Simulation summary

melt-quenched amorphous InGaZnO<sub>4</sub> (quench rate 3 K/ps), Zn atom (bonded to 3 O and 1 H; to 4 O without the defect; 1.88 Å from the defect) at an O vacancy holding one H (charge -1; as H on metal; the missing O was bonded to 1 Ga and 2 Zn; nearest metals Ga at 1.8 Å, Zn at 2.0 Å, Zn at 2.7 Å, Ga at 3.0 Å and Ga at 3.3 Å) by HSE06 on r2SCAN geometries (remark: such values missed their lab check; a learned potential made the glass; metals trap two of the electrons, and in HSE06 such forms are almost never as stable as charge +1; includes a lasting rearrangement of the glass) → C_Q(⁶⁷Zn) 38.3 MHz